- Sr2SnSb2 [Immm]: GGA-PBEsol density of states within about 0.2 eV of the Fermi level 0.399 states/eV per atom
- In3GaAl3P7 [R3m, rhombohedral], biaxially strained by -2% in the (0001) plane: r2SCAN meta-GGA calculated band gap 1.3 eV
- Cd5SnS5Se [Cm], on the lattice of Cd5ZnS5Se: HSE06@PBE calculated band gap 1.8 eV
- H4GeNCl3 [R3, rhombohedral]: HSE06+D3 calculated smallest direct gap 3.711 eV, median energy of the optical transitions 9.161 eV